Calculations on the reaction Hf(NMe2)4 → Hf(NMe2)3* + NMe2* (Hf(NMe2)4 = tetrakis(dimethylamido)hafnium) at a full inhibitor layer of trimethoxy(propyl)silane (bound by Si(nPr)(OMe)3 → SiC5H13O2* + CH2O* + ½ H2; 2.0 per nm²) on pristine W(110) (surface cell area 1.48 nm²) with r2SCAN+rVV10 (remark: the inhibitors move aside, over an unknown barrier) yield a dTS(Hf–N), reacting atoms of 3.43 Å and a dTS(N–W), reacting atoms of 2.03 Å.
With r2SCAN+rVV10, we obtain for the reaction Hf(NMe2)4 → Hf(NMe2)3* + NMe2* (Hf(NMe2)4 = tetrakis(dimethylamido)hafnium) at a full inhibitor layer of hexafluoroacetylacetone (enol) (bound by Hhfac → C5HO2F6* + ½ H2; 2.5 per nm²) on pristine Ru(0001) (surface cell area 1.57 nm²) (remark: an unconfirmed saddle; the inhibitors move aside, over an unknown barrier) a dTS(Hf–N), reacting atoms of 2.75 Å, a dTS(Hf–Ru), reacting atoms of 4.75 Å and a dTS(N–Ru), reacting atoms of 2.27 Å.
Calculations on the reaction N-H* + HfCl4 → N-HfCl3* + HCl at a full inhibitor layer of CF3COOH (bound by CF3COOH + NH2* → C2O2F3* + NH3; 3.4 per nm²), less one molecule per cell, on non-crystalline Si₃N₄ with 4.3 surface NH₂ and 4.3 surface NH per square nanometer (surface cell area 1.16 nm²) with r2SCAN+rVV10 (remark: one patch of a glass that a learned potential made; the slab has a lower form) yield a dTS(Hf–N), reacting atoms of 2.17 Å, a dTS(N–H), reacting atoms of 1.39 Å, a dTS(Hf–Cl), reacting atoms of 3.98 Å and a dTS(H–Cl), reacting atoms of 1.52 Å.
With r2SCAN+rVV10, we obtain for the reaction [C6H4N3]* + HfCl4 → Cl* + [C6H4N3]HfCl3 at a full inhibitor layer of benzotriazole (bound by benzotriazole + OH* → C6H4N3* + H2O; 2.1 per nm²) on amorphous SiO₂ surface bearing 4.1 OH groups per nm² (surface cell area 1.45 nm²) (remark: an unconfirmed saddle; one patch of a glass that a learned potential made; the slab has a lower form) a dTS(Hf–N), reacting atoms of 2.15 Å, a dTS(Cl–Si), reacting atoms of 2.14 Å, a dTS(Hf–Cl), reacting atoms of 4.14 Å and a dTS(N–Si), reacting atoms of 3.31 Å.
With r2SCAN+rVV10, we obtain for the reaction Hf(NMe2)4 → Hf(NMe2)3* + NMe2* (Hf(NMe2)4 = tetrakis(dimethylamido)hafnium) at a full inhibitor layer of 3-hexyne (bound by hexyne → C6H9* + ½ H2; 2.7 per nm²), less one molecule per cell, on pristine Cu(111) (surface cell area 1.48 nm²) (remark: an unconfirmed saddle; the inhibitors move aside, over an unknown barrier) a dTS(Hf–N), reacting atoms of 3.44 Å, a dTS(Hf–Cu), reacting atoms of 3.08 Å and a dTS(N–Cu), reacting atoms of 1.90 Å.
Calculations on the reaction [C5H14NSi]* + Hf(NMe2)4 → NMe2* + [C5H14NSi]Hf(NMe2)3* (Hf(NMe2)4 = tetrakis(dimethylamido)hafnium) at a full inhibitor layer of (dimethylamino)trimethylsilane (bound by SiMe3(NMe2) → SiC5H14N* + ½ H2; 2.0 per nm²) on pristine Mo(110) (surface cell area 1.54 nm²) with r2SCAN+rVV10 yield a shorter reacting Hf-N distance at the transition state of 2.36 Å, a longer active Hf-N distance in the transition state of 3.29 Å and a dTS(N–Mo), reacting atoms of 2.29 Å.
With r2SCAN+rVV10, we obtain for the reaction Hf(NMe2)4 → Hf(NMe2)3* + NMe2* (Hf(NMe2)4 = tetrakis(dimethylamido)hafnium) at a full inhibitor layer of (dimethylamino)trimethylsilane (bound by SiMe3(NMe2) → SiC5H14N* + ½ H2; 2.0 per nm²), less one molecule per cell, on pristine Co(0001) (surface cell area 1.47 nm²) (remark: an unconfirmed saddle; the inhibitors move aside, over an unknown barrier) a dTS(Hf–N), reacting atoms of 3.46 Å, a dTS(Hf–Co), reacting atoms of 2.55 Å and a dTS(N–Co), reacting atoms of 1.87 Å.